Computed values

## gaseous MoOCl, name: chlorooxomolybdenum
binary-encounter-Bethe (BEB) theory on Hartree-Fock orbitals with an ωB97M-V threshold results
remark: not checked against measurements; Hartree-Fock's electronic state may differ from DFT's
total electron-impact ionization cross section at 70 eV: 8.67 Å²
total electron-impact ionization cross section at 100 eV: 8.55 Å²
total electron-impact ionization cross section at 200 eV: 6.95 Å²
total electron-impact ionization cross section at 500 eV: 4.17 Å²
total electron-impact ionization cross section at 1000 eV: 2.55 Å²

## cubic BN in F4̄3m, interstitial Na (Naᵢ) diffusion, path: the lowest for long-range travel, charge +1
r²SCAN results
remark: not checked against measurements
migration barrier: 1.81 eV
migration volume (positive if pressure raises the barrier): 3.5 Å³
slope of the migration barrier with tensile biaxial strain in the (001) plane: -135 meV/%
slope of the migration barrier with tensile strain under uniaxial stress along [110] (minimum over orientations): -214 meV/%
slope of the migration barrier with tensile strain under uniaxial stress along [110] (maximum over orientations): 78 meV/%